We ran BLYP on a (101)-oriented Co2CsS2 surface (I4/mmm, No. 139) (7.1 Å thin film) and found that its D(E) averaged from about 0.2 eV below to about 0.2 eV above E_F is 1.072 states/eV per atom, its electron spin polarization in an energy window around E_F is -18.16 % and its maximum local spin moment is 1.727 μ_B. When the (110) surface of AuCu3 (Pmmm) (4.3 Å film) is calculated with HSE06 (remark: doubtful), the D(E) averaged from about 0.2 eV below to about 0.2 eV above E_F is 0.308 states/eV per atom. We ran PBEsol on the (101) surface of Mg4AgGa5 (P4/mmm) (8.9 Å film) and found that its D(E) averaged from about 0.2 eV below to about 0.2 eV above E_F is 0.396 states/eV per atom. When AsGa2Ti6 (P-62m, No. 189) is calculated with PBEsol, the D(E) averaged from about 0.2 eV below to about 0.2 eV above E_F is 0.803 states/eV per atom. When a (110)-oriented Ir5V4W surface (P4/mmm, No. 123) (3.9 Å thin film) is calculated with PBEsol (remark: doubtful), the D(E) averaged from about 0.2 eV below to about 0.2 eV above E_F is 1.270 states/eV per atom. When a (100)-oriented CaO2Y2 surface (I4/mmm, No. 139) (7.8 Å thin film) is calculated with r²SCAN (remark: doubtful), the D(E) averaged from about 0.2 eV below to about 0.2 eV above E_F is 0.624 states/eV per atom. When a (110) film of IrSr2 (around 8 angstroms thick, outermost iridium swapped out for platinum) is calculated with PBEsol+SOC (remark: doubtful), the D(E) averaged from about 0.2 eV below to about 0.2 eV above E_F is 0.583 states/eV per atom. We ran r²SCAN on the (100) surface of CaRu2C2 (I4/mmm) (5.7 Å film) and found that its D(E) averaged from about 0.2 eV below to about 0.2 eV above E_F is 0.466 states/eV per atom. We ran r²SCAN on a (001)-oriented AsPd4 surface (P-421c, No. 114) (5.7 Å thin film) and found that its D(E) averaged from about 0.2 eV below to about 0.2 eV above E_F is 0.542 states/eV per atom. When a (101)-oriented In4PdZn surface (P4/mmm, No. 123) (3.7 Å thin film) is calculated with EV93 (remark: doubtful), the D(E) averaged from about 0.2 eV below to about 0.2 eV above E_F is 0.444 states/eV per atom. We ran vdW-DF3-opt1 on InNTi2 (R3m, No. 160) and found that its D(E) averaged from about 0.2 eV below to about 0.2 eV above E_F is 0.571 states/eV per atom and its avg. Fermi velocity v_F is 2.677 10⁵ m/s. When a (10-10)-oriented CuPt2Si2Sr surface (P-3m1, No. 164) (10.8 Å thin film) is calculated with HSE06 (remark: doubtful), the D(E) averaged from about 0.2 eV below to about 0.2 eV above E_F is 0.281 states/eV per atom. We ran r2SCAN+SOC on the (100) surface of Gd2CoAl4Ge2 (I4/mmm) (4.1 Å film) and found that its D(E) averaged from about 0.2 eV below to about 0.2 eV above E_F is 0.567 states/eV per atom, its maximum local spin moment is 6.934 μ_B and its magnitude of the largest atomic orbital magnetic moment is 0.041 μ_B. When GaInSrZn2 (Imm2, No. 44) is calculated with HSE06, the D(E) averaged from about 0.2 eV below to about 0.2 eV above E_F is 0.295 states/eV per atom. When the (11-20) surface of Ni2AgAl3 (P3m1) (4.2 Å film) is calculated with r²SCAN (remark: doubtful), the D(E) averaged from about 0.2 eV below to about 0.2 eV above E_F is 0.820 states/eV per atom. We ran HSE03 on a (100)-oriented Ga2IrRuSr surface (I-4m2, No. 119) (10.6 Å thin film) and found that its D(E) averaged from about 0.2 eV below to about 0.2 eV above E_F is 0.478 states/eV per atom. We ran PBEsol on Mo3NbTa2 (P4/mmm, No. 123) and found that its D(E) averaged from about 0.2 eV below to about 0.2 eV above E_F is 0.633 states/eV per atom, its Voigt–Reuss–Hill shear modulus is 92.56 GPa, its E_VRH is 246.4 GPa, its C11 is 417.3 GPa, its C12 is 157.6 GPa and its C13 is 156.6 GPa. When a (110)-oriented NbTi2Zn3 surface (P4/mmm, No. 123) (6.0 Å thin film) is calculated with r2SCAN+D3(BJ), the D(E) averaged from about 0.2 eV below to about 0.2 eV above E_F is 1.203 states/eV per atom. When RhZn4Zr5 (P4/mmm, No. 123) is calculated with HISS, the D(E) averaged from about 0.2 eV below to about 0.2 eV above E_F is 0.361 states/eV per atom. When the (10-10) surface of Y3PtIn3Sn2 (P-62m) (13.0 Å film) is calculated with HSE06, the D(E) averaged from about 0.2 eV below to about 0.2 eV above E_F is 0.262 states/eV per atom. When In2NTi2 (R-3m, No. 166) is calculated with HSE06, the D(E) averaged from about 0.2 eV below to about 0.2 eV above E_F is 0.422 states/eV per atom. When NbSbZr (I4/mmm, No. 139) is calculated with mBEEF, the D(E) averaged from about 0.2 eV below to about 0.2 eV above E_F is 0.557 states/eV per atom. We ran r²SCAN on a (100)-oriented Al4Ni3Pt surface (I4/mmm, No. 139) (6.2 Å thin film) (remark: doubtful) and found that its D(E) averaged from about 0.2 eV below to about 0.2 eV above E_F is 0.413 states/eV per atom. When a (100)-oriented H5NiSr2 surface (I4mm, No. 107) (10.3 Å thin film) is calculated with SOGGA, the D(E) averaged from about 0.2 eV below to about 0.2 eV above E_F is 0.335 states/eV per atom. When the (010) surface of Ti3VC2N2 (C2/m) (7.5 Å film) is calculated with PBEsol (remark: doubtful: the average over energy may be far from the value at the Fermi level itself, and can even change the other way), the D(E) averaged from about 0.2 eV below to about 0.2 eV above E_F is 0.475 states/eV per atom. When a (11-20)-oriented PtRu surface (P-6m2, No. 187) (6.9 Å thin film) is calculated with r²SCAN, the D(E) averaged from about 0.2 eV below to about 0.2 eV above E_F is 1.438 states/eV per atom. When a (001)-oriented MoTa3 surface (P21/m, No. 11) (11.0 Å thin film) is calculated with rev-vdW-DF2, the D(E) averaged from about 0.2 eV below to about 0.2 eV above E_F is 0.923 states/eV per atom. We ran LDA on Zr2TiTe6 (C2/m) and found that its D(E) averaged from about 0.2 eV below to about 0.2 eV above E_F is 0.375 states/eV per atom. When the (001) surface of Nb2VC2 (C2/m) (16.5 Å film) is calculated with HSE06, the D(E) averaged from about 0.2 eV below to about 0.2 eV above E_F is 0.361 states/eV per atom. When a (110)-oriented IrMgSc2 surface (P4/mmm, No. 123) (8.8 Å thin film) is calculated with HSE03, the D(E) averaged from about 0.2 eV below to about 0.2 eV above E_F is 0.644 states/eV per atom. We ran vdW-DF3-opt2 on a (100)-oriented CaGePt2Si surface (P4/nmm, No. 129) (10.6 Å thin film) and found that its D(E) averaged from about 0.2 eV below to about 0.2 eV above E_F is 0.414 states/eV per atom. When a (100)-oriented Ca2GePt2 surface (Fdd2, No. 43) (9.7 Å thin film) is calculated with HSE12s, the D(E) averaged from about 0.2 eV below to about 0.2 eV above E_F is 0.466 states/eV per atom.